r²SCAN ΔSCF on r²SCAN+rVV10 geometries run on clean (110)-oriented NiAl surface, O atom (in C3NiO3; bonded to C; O-C 1.14 Å) of reacted Ni(CO)4 (split into C3NiO3 (on Al and Ni) and CO (on Ni)), coverage = 1.08/nm2 (remark: its lab check passed, but had no case like this; other products may be lower; a charge-transfer final state, so the main line may lie higher) finished: BE(O 1s) relative to the Fermi edge with single-line experimental calibration = 532.84 eV
PBEsol ΔSCF on r²SCAN+rVV10 geometries run on hydroxylated α-Al2O3(0001), with 15.3 bridging OH per nm², surface O atom (bonded to 2 Al, and to Hf of the adsorbate; level with the adsorbate-free surface's top heavy atom; one of 3 alike) beside the adsorbed product of the step O-H* + (O)2HfCl2* → (O)3HfCl* + HCl (earlier: HfCl4 binds at O-H and loses Cl as HCl, then the grafted group loses Cl as HCl to another O-H), coverage 0.73 per nm² (remark: its lab check passed, but had no case like this; the product may have lower forms) finished: binding energy Eb of the oxygen 1s level with respect to the vacuum level of the surface without adsorbates (calibrated to one measured line) = 534.45 eV, ΔEB(O 1s) relative to the substrate line = 0.11 eV
LAK ΔSCF on r²SCAN geometries run on ZrO2 (amorphous) contacted on both sides by TiN(001), O atom (bonded to 3 Zr at 2.06 to 2.11 Å; 4.2 Å into the amorphous ZrO2 from the electrode's outer plane) in a stack (remark: atoms' shifts narrowly missed their lab check; one small model of the interface; the stack has a lower, rebuilt form; the oxide's binding energies are probably too high) finished: O 1s XPS peak position in binding energy (EF = 0, calibrated to one measured peak) = 531.17 eV
HSE06 ΔSCF on r²SCAN+rVV10 geometries run on α-cristobalite SiO2 (101) with silanol number αOH = 4.9 nm⁻² (single silanols), surface O atom (bonded to H and Si, and to Al of the adsorbate; 0.1 Å below the adsorbate-free surface's top heavy atom) beside the adsorbed product of the step O-AlMe2* + NH3 → O-AlMe(NH2)* + CH4 (earlier: AlMe3 monomer binds at O-H and loses Me as CH4), coverage = 0.61/nm2 (remark: its lab check passed, but had no case like this; the product may have lower forms) finished: binding energy Eb of the oxygen 1s level with respect to the vacuum level of the surface without adsorbates (calibrated to one measured line) = 540.09 eV, ΔEB(O 1s) relative to the substrate line = 2.13 eV